## titanium silicide (TiSi$_2$) [Fddd, No. 70], freestanding 0.87 nm thick membrane with (111) surface orientation, made, shortest axis a, longest axis c, slab of 14 atomic planes terminated by Si on both sides, cut 0.28 Å above the next Si plane, top face carrying an ordered Cl layer at 4.4 atoms nm⁻², at 300 K with current in the [1-10] direction, resolved by projection onto atom-centred spheres
r2SCAN results
proportion of the total ballistic conductance G$_{bal}$ in atomic plane 12 from the top (a plane of silicon): 2.7 %
proportion of the total ballistic conductance G$_{bal}$ in atomic plane 13 from the top (a plane of silicon): 3.3 %
proportion of the total ballistic conductance G$_{bal}$ in atomic plane 14 from the top (a plane of silicon): 3.1 %

## RuAl intermetallic [Pm-3m, No. 221], freestanding 4.01 nm thick membrane with (110) surface orientation, made, 19 atomic layers thick, [001] transport at 300 K, states projected onto atom-centered spheres
r2SCAN results
remark: a slightly lower magnetic state may exist
relative contribution of atomic layer 1 from the top (aluminum and ruthenium) to the ballistic conductance: 6.3 %
relative contribution of atomic layer 2 from the top (aluminum and ruthenium) to the ballistic conductance: 5.0 %
relative contribution of atomic layer 3 from the top (aluminum and ruthenium) to the ballistic conductance: 4.7 %
relative contribution of atomic layer 4 from the top (aluminum and ruthenium) to the ballistic conductance: 5.1 %
relative contribution of atomic layer 5 from the top (aluminum and ruthenium) to the ballistic conductance: 5.2 %
relative contribution of atomic layer 6 from the top (aluminum and ruthenium) to the ballistic conductance: 5.3 %

## Pt2Al3 [P-3m1], free-standing 2.99 nm thick (10-10) film, 25 atomic layers, both faces Al-terminated, 300 K, current along [1-210], by projection on atomic spheres
r2SCAN results
proportion of the total ballistic conductance G$_{bal}$ in atomic plane 1 from the top (a plane of aluminum): 1.1 %
relative contribution of atomic layer 2 from the top (aluminum and platinum) to the ballistic conductance: 4.2 %
relative contribution of atomic layer 3 from the top (aluminum and platinum) to the ballistic conductance: 4.8 %
proportion of the total ballistic conductance G$_{bal}$ in atomic plane 4 from the top (a plane of aluminum): 0.7 %
relative contribution of atomic layer 5 from the top (aluminum and platinum) to the ballistic conductance: 5.9 %
relative contribution of atomic layer 6 from the top (aluminum and platinum) to the ballistic conductance: 6.4 %

## zirconium silicide (ZrSi$_2$) [Cmcm, No. 63], freestanding 0.84 nm thick membrane with (110) surface orientation, made, 14 atomic planes thick, silicon outermost on each side, initially 0.37 Å from the silicon plane beneath, conduction along [001] at 300 K, decomposed by atomic-sphere weights
r2SCAN results
proportion of the total ballistic conductance G$_{bal}$ in atomic plane 7 from the top (a plane of silicon): 1.8 %

## molybdenum phosphide (MoP) [P-6m2, No. 187], freestanding 1.13 nm thick membrane with (11-20) surface orientation, made, 7 atomic layers thick, top surface covered by an ordered nitrogen overlayer at 5.6 atoms nm⁻², T = 300 K, current ∥ [0001], from atomic-sphere projections
r2SCAN results
remark: magnetic here, unlike the bulk, perhaps spuriously; functionals differ widely on its moments
relative contribution of atomic layer 6 from the top (molybdenum and phosphorus) to the ballistic conductance: 12.9 %
relative contribution of atomic layer 7 from the top (molybdenum and phosphorus) to the ballistic conductance: 18.0 %

## tantalum silicide (Ta$_2$Si) [I4/mcm, No. 140], freestanding 1.76 nm thick membrane with (101) surface orientation, made, conduction along [1-1-1] at 300 K, partitioned by atomic-sphere projection weights, slab of 27 atomic layers cleaved to leave Ta 0.34 Å above the underlying Si plane on each face
r2SCAN results
proportion of the total ballistic conductance G$_{bal}$ in atomic plane 13 from the top (a plane of tantalum): 5.4 %
proportion of the total ballistic conductance G$_{bal}$ in atomic plane 14 from the top (a plane of silicon): 0.2 %
proportion of the total ballistic conductance G$_{bal}$ in atomic plane 15 from the top (a plane of tantalum): 4.0 %
proportion of the total ballistic conductance G$_{bal}$ in atomic plane 16 from the top (a plane of tantalum): 3.6 %
proportion of the total ballistic conductance G$_{bal}$ in atomic plane 17 from the top (a plane of silicon): 0.2 %
proportion of the total ballistic conductance G$_{bal}$ in atomic plane 18 from the top (a plane of tantalum): 5.3 %

## CuAl2 [I4/mcm], free-standing 1.12 nm thick (101) film, 18 atomic layers, both faces Al-terminated and cut 0.34 Å above the next Cu layer, with 4.3 Cl atoms/nm² adsorbed in an ordered layer on the top face, 300 K, current along [1-1-1], by projection on atomic spheres
r2SCAN results
proportion of the total ballistic conductance G$_{bal}$ in atomic plane 6 from the top (a plane of aluminum): 3.8 %
proportion of the total ballistic conductance G$_{bal}$ in atomic plane 7 from the top (a plane of aluminum): 3.6 %
proportion of the total ballistic conductance G$_{bal}$ in atomic plane 8 from the top (a plane of copper): 10.6 %
proportion of the total ballistic conductance G$_{bal}$ in atomic plane 9 from the top (a plane of aluminum): 4.6 %
proportion of the total ballistic conductance G$_{bal}$ in atomic plane 10 from the top (a plane of aluminum): 4.4 %
proportion of the total ballistic conductance G$_{bal}$ in atomic plane 11 from the top (a plane of copper): 10.2 %

## Au [Fm-3m, No. 225], freestanding 5 nm thick membrane with (111) surface orientation, made, 21 atomic layers thick, [10-1] transport at 300 K, states projected onto atom-centered spheres
r2SCAN results
G$_{layer}$/G$_{total}$ (ballistic, layer 1 from the top): 5.1 %
G$_{layer}$/G$_{total}$ (ballistic, layer 2 from the top): 4.7 %
G$_{layer}$/G$_{total}$ (ballistic, layer 3 from the top): 4.7 %
G$_{layer}$/G$_{total}$ (ballistic, layer 4 from the top): 4.7 %
G$_{layer}$/G$_{total}$ (ballistic, layer 5 from the top): 4.7 %
G$_{layer}$/G$_{total}$ (ballistic, layer 6 from the top): 4.7 %

## ScAl intermetallic [Pm-3m, No. 221], freestanding 2.87 nm thick membrane with (100) surface orientation, made, 17-atomic-layer slab, Al termination on both surfaces, 300 K, current ∥ [010], atomic-sphere projection
r2SCAN results
proportion of the total ballistic conductance G$_{bal}$ in atomic plane 1 from the top (a plane of aluminum): 1.9 %
proportion of the total ballistic conductance G$_{bal}$ in atomic plane 2 from the top (a plane of scandium): 11.4 %
proportion of the total ballistic conductance G$_{bal}$ in atomic plane 3 from the top (a plane of aluminum): 1.1 %
proportion of the total ballistic conductance G$_{bal}$ in atomic plane 4 from the top (a plane of scandium): 11.2 %
proportion of the total ballistic conductance G$_{bal}$ in atomic plane 5 from the top (a plane of aluminum): 1.1 %
proportion of the total ballistic conductance G$_{bal}$ in atomic plane 6 from the top (a plane of scandium): 11.5 %

## Mo [Im-3m, No. 229], freestanding 1.78 nm thick membrane with (110) surface orientation, made, 8 atomic layers thick, [1-1-1] transport at 300 K, states projected onto atom-centered spheres
r2SCAN results
G$_{layer}$/G$_{total}$ (ballistic, layer 5 from the top): 10.4 %
G$_{layer}$/G$_{total}$ (ballistic, layer 6 from the top): 10.6 %

## Ni [Fm-3m, No. 225], freestanding 2.94 nm thick membrane with (100) surface orientation, made, 17 atomic layers thick, [011] transport at 300 K, states projected onto atom-centered spheres
PBEsol results
G$_{layer}$/G$_{total}$ (ballistic, layer 7 from the top): 5.9 %
G$_{layer}$/G$_{total}$ (ballistic, layer 8 from the top): 6.0 %
G$_{layer}$/G$_{total}$ (ballistic, layer 9 from the top): 6.0 %

## NiSi [Pnma], free-standing 1.28 nm thick (100) film, 20 atomic layers, both faces Si-terminated and cut 0.87 Å above the next Ni layer, with 5.4 F atoms/nm² adsorbed in an ordered layer on the top face, 300 K, current along [010], by projection on atomic spheres
r2SCAN results
proportion of the total ballistic conductance G$_{bal}$ in atomic plane 6 from the top (a plane of nickel): 7.2 %
proportion of the total ballistic conductance G$_{bal}$ in atomic plane 7 from the top (a plane of nickel): 6.5 %
proportion of the total ballistic conductance G$_{bal}$ in atomic plane 8 from the top (a plane of silicon): 1.4 %
proportion of the total ballistic conductance G$_{bal}$ in atomic plane 9 from the top (a plane of silicon): 1.5 %
proportion of the total ballistic conductance G$_{bal}$ in atomic plane 10 from the top (a plane of nickel): 6.1 %
proportion of the total ballistic conductance G$_{bal}$ in atomic plane 11 from the top (a plane of nickel): 6.5 %